DFT results

* cubic KLiGeCl₆ in F-43m, No. 216: LDA+SOC (remark: without LO-TO splitting) ω_max(Γ) 332 cm^-1
* trigonal Y₂HfP₃ in P-3m1, No. 164: r²SCAN enthalpy of formation -1.73 eV/atom